Computed values

Crystal & Space group & Case & Functional & Remark & Result & experiment \\
\hline
ordered Cd$_{0.4}$Zn$_{0.6}$S$_{0.4}$Te$_{0.6}$ & Cm & - & HSE06 & - & calculated bandgap 0.95 eV & - \\
HfGe$_{2}$SiO$_{8}$ & Immm & - & LDA & - & electron effective mass m* 0.32 m_e & - \\
MgPb2S3 & P-3m1 & - & HSE06 & - & lattice constant a 4.022 angstrom; c-axis lattice parameter 10.06 angstrom; density 6.301 g/cm^3; mean nearest-neighbour distance 2.819 angstrom; minimum nearest-neighbour distance 2.699 angstrom & - \\
magnesium silicide & Pnma & Ba at the Mg position (12-fold site), 1-in-16 replacement & HSE06 & - & DOS near E$_{F}$ (about ±0.4 eV) 0.229 states/eV per atom & - \\
Y$_{4}$CuIn & P2$_{1}$/m & - & HISS & - & calculated bandgap 0.00 eV & - \\
ordered BaGeAs$_{1.5}$P$_{0.5}$ & C2 & - & r2SCAN & - & compression modulus 46 GPa & - \\
La2Pd6Sn & P-3m1 & (10-11) surface, 7.7 Å film & mBEEF & - & DOS near E$_{F}$ (about ±0.2 eV) 0.415 states/eV per atom & - \\
In4PbGe3Te4 & Pm & - & HSE06+D3(BJ) & doubtful: it includes the strain energy of another functional's geometry & alloy formation enthalpy from the R$\bar{3}$m parent compounds InGeTe and InPbTe -2.915 meV per atom & - \\
Ta7Nb & I4/mmm & - & HSE06 & - & DOS near E$_{F}$ (about ±0.2 eV) 1.102 states/eV per atom & - \\
Rh7In3 & C2/m & (110) surface, 7.7 Å film & r²SCAN+D3(BJ)+SOC & - & work function φ 4.62 eV & - \\
B2 cobalt aluminide & - & Pt at the Co position, 1-in-16 replacement & MS-PBEl & doubtful: it includes the strain energy of another functional's geometry & substitution energy E$_{sub}$ -0.51 eV & - \\
rock-salt zirconium nitride & Fm$\bar{3}$m & Ru at the Zr position, doped with 3.7% ruthenium & r2SCAN & - & lattice constant a 4.577 angstrom; average bond length at the dopant site (6 nearest neighbors) 2.269 angstrom; ΔV$_{atom}$/V$_{atom}$ -0.612 % & - \\
Hf$_{2}$SnS$_{5}$Se & Cm & two-dimensional (2D) nanosheet, thickness of 2 layers & r²SCAN+D3(BJ) & doubtful & electron affinity 5.55 eV & - \\
zinc telluride & P4$_{2}$/mnm & (100) slab, film thickness 7.4 Å & HSE06 & - & electron affinity 3.94 eV & ZnTe (zincblende, F-43m): electron affinity 3.53 eV (300 K) \\
Au$_{12}$Ag$_{3}$Cu & P4/mmm & neutral Au vacancy defect (site 4 of 5), 32-atom supercell & r2SCAN & - & mean outward displacement of first-shell atoms from the defect site -0.054 angstrom; largest displacement magnitude among host-lattice atoms 0.170 angstrom & - \\
TiNi2Te3 & P21/m & - & r²SCAN+rVV10 & - & lattice constant a 7.339 angstrom; length of lattice vector b 3.789 angstrom; c-axis lattice parameter 10.13 angstrom & - \\
B$_{2}$S$_{2}$O$_{9}$ & C2 & - & rVV10 & - & calculated bandgap 6.32 eV & - \\
SnPtO$_{4}$ & Cmmm & (100) slab, film thickness 6.5 Å & PBEsol & - & VBM depth below vacuum 6.44 eV & - \\
Fe$_{2}$ZnAl & P4/mmm & - & r²SCAN+rVV10 & - & DOS near E$_{F}$ (about ±0.4 eV) 0.545 states/eV per atom; spin polarization P close to the Fermi level -38.01 %; maximum spin magnetic moment on a single atom 2.611 μ_B & - \\
Au$_{3}$Cu & Pm$\bar{3}$m & Mo at the Au position, 1-in-24 replacement & HSE06 & doubtful: it includes the strain energy of another functional's geometry & substitution energy E$_{sub}$ 1.52 eV & - \\
Ba$_{2}$Sr$_{2}$SnS$_{5}$ & Cm & - & r2SCAN & - & orientationally averaged effective hole mass (harmonic average) 0.444 m_e; median energy of optical transitions 5.110 eV & - \\
TiIr$_{2}$Ga & I4/mmm & - & HSE06 & doubtful: it includes the strain energy of another functional's geometry & ΔE$_{f}$ -1.01 eV/atom & - \\
WCoNi$_{2}$ & I4/mmm & (100) slab, film thickness 5.2 Å & HSE06 & - & calculated bandgap 0.00 eV & - \\
ordered Mg$_{0.25}$Cd$_{0.75}$S$_{0.75}$Se$_{0.25}$ & P3m1 & (11$\bar{2}$0) slab, film thickness 10.4 Å & PBEsol & - & surface energy per unit area 0.40 J/m^2 & - \\